Computed values

We ran r²SCAN on a neutral Va_Si center in Ge₃Ir₄SiY₂ (space group No. 115) (supercell size: 40 atoms) and found that its average displacement of first-nearest-neighbor atoms away from the defect site is 0.007 Å and its largest displacement of a host atom is 0.060 Å.
We ran r²SCAN on a neutral Va_O center (site 4 of 5) in O₅V₂ (space group No. 9) (supercell size: 28 atoms) and found that its average displacement of first-nearest-neighbor atoms away from the defect site is -0.049 Å and its largest displacement of a host atom is 0.940 Å.
When a neutral Va_Zr center (next to 6 Al, 7 Ni and 1 Pd) in Al₂Ni₃PdZr₂ (space group No. 156) (supercell size: 32 atoms) is calculated with r²SCAN, the average displacement of first-nearest-neighbor atoms away from the defect site is -0.043 Å and the largest displacement of a host atom is 0.355 Å.
When a neutral Au_Zr center in Au₆MgZr (space group No. 12) (supercell size: 32 atoms) is calculated with r²SCAN, the average displacement of first-nearest-neighbor atoms away from the defect site is 0.010 Å and the largest displacement of a host atom is 0.047 Å.
When a neutral Ni-on-Hf antisite (14-fold site) in HfPdNiAl (space group P-6m2) (32-atom cell) is calculated with r²SCAN, the average displacement of first-nearest-neighbor atoms away from the defect site is -0.069 Å and the largest displacement of a host atom is 0.182 Å.
We ran r²SCAN on a neutral P vacancy in InAl3N3P (space group Pm) (32-atom cell) and found that its average displacement of first-nearest-neighbor atoms away from the defect site is -0.034 Å and its largest displacement of a host atom is 0.373 Å.
We ran r²SCAN on a neutral Zr_Nb center in N₃NbTiZr (space group No. 15) (supercell size: 36 atoms) and found that its average displacement of first-nearest-neighbor atoms away from the defect site is 0.003 Å and its largest displacement of a host atom is 0.059 Å.
We ran r²SCAN on a neutral Sn_Zn center in O₈Si₂SnZn₂ (space group No. 12) (supercell size: 26 atoms) and found that its average displacement of first-nearest-neighbor atoms away from the defect site is 0.162 Å and its largest displacement of a host atom is 0.427 Å.
We ran r²SCAN on a neutral Zr-on-Hf antisite (next to 3 N and 3 O) in HfZr2N2O3 (space group Cm) (32-atom cell) and found that its average displacement of first-nearest-neighbor atoms away from the defect site is 0.019 Å and its largest displacement of a host atom is 0.035 Å.
We ran r²SCAN on a neutral P_Te center (site 2 of 2) in La₈NP₃Te₄ (space group No. 166) (supercell size: 32 atoms) and found that its average displacement of first-nearest-neighbor atoms away from the defect site is -0.178 Å and its largest displacement of a host atom is 0.197 Å.
We ran r²SCAN on a neutral Pd-on-Cu antisite in HfPd5Cu2 (space group C2/m) (32-atom cell) and found that its average displacement of first-nearest-neighbor atoms away from the defect site is 0.029 Å and its largest displacement of a host atom is 0.075 Å.
We ran r²SCAN on a neutral Va_Al center in AlRu₄Ti₅ (space group No. 123) (supercell size: 40 atoms) and found that its average displacement of first-nearest-neighbor atoms away from the defect site is -0.061 Å and its largest displacement of a host atom is 0.111 Å.
When a neutral P_Sb center in Ca₂PSb₂Sc₂ (space group No. 139) (supercell size: 35 atoms) is calculated with r²SCAN, the average displacement of first-nearest-neighbor atoms away from the defect site is -0.071 Å and the largest displacement of a host atom is 0.444 Å.
We ran r²SCAN on a neutral Va_Ir center (site 3 of 3) in Ir₃NiSi₂ (space group No. 115) (supercell size: 24 atoms) and found that its average displacement of first-nearest-neighbor atoms away from the defect site is 0.025 Å and its largest displacement of a host atom is 0.090 Å.
We ran r²SCAN on a neutral Ni_S center (next to 3 Co and 1 Ni) in Co₅NiS₈ (space group No. 119) (supercell size: 28 atoms) and found that its average displacement of first-nearest-neighbor atoms away from the defect site is 0.114 Å and its largest displacement of a host atom is 0.264 Å.
When a neutral Va_Si center (site 2 of 2) in C₅NbSi₄ (space group No. 119) (supercell size: 50 atoms) is calculated with r²SCAN, the average displacement of first-nearest-neighbor atoms away from the defect site is 0.326 Å and the largest displacement of a host atom is 0.500 Å.
We ran r²SCAN on a neutral O vacancy (site 7 of 9) in K3TaNb2O9 (space group Pm) (30-atom cell) and found that its average displacement of first-nearest-neighbor atoms away from the defect site is 0.233 Å and its largest displacement of a host atom is 0.318 Å.
When a neutral Va_Te center (site 1 of 5) in CdMg₄Te₅ (space group No. 160) (supercell size: 30 atoms) is calculated with HSE06, the average displacement of first-nearest-neighbor atoms away from the defect site is -0.296 Å and the largest displacement of a host atom is 1.052 Å.
When a neutral Va_N center in BGa₃NP₃ (space group No. 38) (supercell size: 48 atoms) is calculated with r²SCAN, the average displacement of first-nearest-neighbor atoms away from the defect site is -0.060 Å and the largest displacement of a host atom is 0.250 Å.
We ran r²SCAN on a neutral Va_Al center (site 1 of 4) in Al₇Ni₅Rh₂ (space group No. 10) (supercell size: 28 atoms) and found that its average displacement of first-nearest-neighbor atoms away from the defect site is -0.016 Å and its largest displacement of a host atom is 0.056 Å.
We ran r²SCAN on a neutral Va_Ni center in Al₈CaNi₄ (space group No. 12) (supercell size: 26 atoms) and found that its average displacement of first-nearest-neighbor atoms away from the defect site is 0.006 Å and its largest displacement of a host atom is 0.059 Å.
We ran HSE06 on a neutral Au_As center in As₂AuCs₃K₂ (space group No. 166) (supercell size: 32 atoms) and found that its average displacement of first-nearest-neighbor atoms away from the defect site is 0.452 Å and its largest displacement of a host atom is 0.452 Å.
When a neutral Va_P center (site 4 of 4) in BGaIn₂P₄ (space group No. 6) (supercell size: 32 atoms) is calculated with r²SCAN, the average displacement of first-nearest-neighbor atoms away from the defect site is 0.287 Å and the largest displacement of a host atom is 0.698 Å.
We ran GGA-PBEsol on neutral U on the Pd site in UPdSb$_{2}$ (space group P4/nmm, No. 129) (periodic cell with 32 atoms) and found that its average displacement of first-nearest-neighbor atoms away from the defect site is 0.032 Å and its largest displacement of a host atom is 0.261 Å.